- GaInZnO4 (R3m, #160), gold on the indium site (Au_In), modeled as ordered, q = +2 defects at 1E20/cm³, no phonon scattering by electrons or holes: r2SCAN + T-matrix and Boltzmann transport (remark: this method missed its lab check on dopants that give free carriers; the defect's scattering is probably a little low; the change in the bonds probably reaches beyond the atoms calculated; the real, disordered material conducts heat much less well) κL (⊥ c, 300 K) 22.8 W m⁻¹ K⁻¹, c-axis lattice thermal conductivity κL at 300 K 17.4 W m⁻¹ K⁻¹
- amorphous SiO2 with 4.1 OH per nm², reaction O-H* + RuCp2 → O-Ru(C5H5)* + CpH (RuCp2 = bis(cyclopentadienyl)ruthenium), 1.45 nm² cell: r2SCAN+rVV10 (remark: not checked against measurements; includes a surface proton's move; one patch of a glass that a learned potential made; the reference surface relaxed to a lower form; the slab has a lower form) reaction energy from the separated reactants to the adsorbed products 0.50 eV, ΔEr for non-interacting reactants going to non-interacting products 1.61 eV, energy cost of desorbing the volatile by-product 1.11 eV